an O vacancy near the interface of orthorhombic Hf0.5Zr0.5O2(100) on amorphous Al2O3, 5.9 Å into the orthorhombic Hf0.5Zr0.5O2 from interface 1, at a site bonded to 1 Hf + 2 Zr; HISS (remark: one site in one model; the defect moves or rebonds away from this site; the same calculation in HSE06 missed its lab check); transition level above valence band of orthorhombic Hf0.5Zr0.5O2 (+2/0) 5.14 eV
complex of one oxygen vacancy and 2 hydrogen atoms near the interface of orthorhombic-phase Hf0.5Zr0.5O2(100) on amorphous SiO2, d_int = 5.7 Å (in a-SiO2, from interface #1); HISS (remark: one site in one model; one charge is only metastable; includes a wider rearrangement of the stack; the same calculation in HSE06 missed its lab check); transition level above valence band of orthorhombic Hf0.5Zr0.5O2 (+2/+1) 6.46 eV